Computed values

PtSSe, atomically thin sheet, +3% in-plane biaxial strain by PBEsol => electron affinity χ 4.52 eV
SnPtSe4, sheet, +1.5% biaxial strain in its plane by PBEsol => electron affinity χ 4.74 eV
P, sheet, +1.6% uniaxial strain along a shortest lattice vector by RPBE => electron affinity χ 3.91 eV
PtZrTiS6, sheet by HSE03 => electron affinity χ 5.02 eV
Pb<sub>2</sub>Sn<sub>2</sub>P<sub>2</sub>IBr, atomically thin sheet by HSE06+D3(BJ) (remark: doubtful) => electron affinity χ 4.12 eV
NbCoS<sub>4</sub>, atomically thin sheet by HSE06 => electron affinity χ 4.91 eV
SnS<sub>2</sub>, atomically thin sheet by HSE06@PBE => electron affinity χ 5.02 eV
BiSb3Se4Te2, sheet by PBE => electron affinity χ 4.64 eV
SnGeTe<sub>2</sub>, atomically thin sheet by PBE (remark: doubtful) => electron affinity χ 3.55 eV
Cd<sub>2</sub>Mg<sub>2</sub>I<sub>5</sub>Cl<sub>3</sub>, atomically thin sheet by PBE => electron affinity χ 3.88 eV
Mo2S3Se, sheet by r2SCAN (remark: doubtful) => electron affinity χ 5.55 eV
MgMnSSe, atomically thin sheet by HSE06 (remark: not the ground state; doubtful) => electron affinity χ 3.40 eV
As<sub>2</sub>Se<sub>3</sub>, atomically thin sheet by HSE06+D3(BJ) => electron affinity χ 4.12 eV
LaOBiS<sub>2</sub>, atomically thin sheet, +2% in-plane biaxial strain by HSE06@PBE => electron affinity χ 4.32 eV
CdCl2, sheet, +0.8% biaxial strain in its plane by PBEsol => electron affinity χ 3.99 eV
BiSbSe<sub>3</sub>, atomically thin sheet by PBE+D3 (remark: doubtful) => electron affinity χ 4.97 eV
GeS, atomically thin sheet by PBEsol => electron affinity χ 3.36 eV
WSeTe, sheet by rev-vdW-DF2 (remark: doubtful) => electron affinity χ 4.03 eV
PbS, sheet by MS2 => electron affinity χ 2.72 eV
AsSbSTe<sub>2</sub>, atomically thin sheet, -1.5% in-plane biaxial strain by PBEsol (remark: doubtful) => electron affinity χ 4.73 eV
GaInSe<sub>2</sub>, atomically thin sheet, uniaxially strained in-plane by -1.6%, normal to a shortest lattice vector by HSE06+D3(BJ) (remark: doubtful) => electron affinity χ 4.00 eV
Mo<sub>2</sub>ZrO<sub>8</sub>, atomically thin sheet, +1% in-plane biaxial strain by HSE06@PBE => electron affinity χ 4.87 eV
BiSbTe3, sheet by PBEsol (remark: doubtful) => electron affinity χ 3.88 eV
Ge<sub>2</sub>SSe, atomically thin sheet by PBEsol => electron affinity χ 3.36 eV